Computed values

anti-CdCl2-type cesium oxide, ε_biax = +2.4% in the (0001) plane by r2SCAN → softest optical mode frequency at q = 0 (negative if unstable) 51.52 cm⁻¹, average electronic part of the relative permittivity 3.950, mean long-wavelength refractive index 1.988
BaSrTi2O6 (BST50) (space group Pm), under uniaxial strain of +2.25% in the [010] direction, other dimensions fixed by PBE (remark: doubtful: the cells may differ in a second way, such as a distortion that only some of them made, so their differences needn't come from the stated change) → theoretical band gap 1.80 eV; vs measured: Ba0.5Sr0.5TiO3 (alloy, Pm-3m): optical gap = 3.05 eV (film, spin-coated at 5500 rpm on Si, annealed at 850 C, Tauc plot from reflectance)
InYAlN3 (space group Cm) by PBE → electron effective mass m* 0.21 m_e
Pb2ZrTiO6 (PZT 50/50) (space group Pmm2), ε_biax = +0.5% in the (100) plane by LDA → energy difference ΔE with respect to the unstrained lattice 0.468 meV/atom, avg. in-plane stress (+ = tension) 1.096 GPa